{"formula": "CdZnSSe", "sg": "P3m1", "case": "(11-20) surface, 8.2 Å film", "xc": "HSE06@PBE", "EA [eV]": 3.9}
{"formula": "indium gallium antimonide InGaSb2", "sg": "Pmn2_1, #31", "case": "(100) face, 8.9 Å film", "xc": "DFT-PBEsol", "EA [eV]": 3.8}